Simulation summary

(101) surface of α-cristobalite SiO2 with 4.9 Q³ silanols per nm², reaction Si-O-H* + GaMe3 → Si-O-GaMe2* + CH4 (next cycle's ligand exchange; following O-H* + SiCl4 → O-SiCl3* + HCl and then O-SiCl3* + H2O → O-SiCl2(OH)* + HCl and then O-SiCl2(OH)* + H2O → O-SiCl(OH)2* + HCl and then O-SiCl(OH)2* + H2O → O-Si(OH)3* + HCl; the grafted Si is bonded to one O of the surface), slab area 1.63 nm² per cell by RPBE//r2SCAN+rVV10 (remark: r2SCAN+rVV10 missed its lab check on barriers) → activation barrier (from the adsorbed state) 0.71 eV, transition-state energy (relative to the separated reactants) 0.79 eV, reverse barrier (from the adsorbed products) 1.52 eV, overall barrier (largest rise from any state to a later one, desorption included) 0.79 eV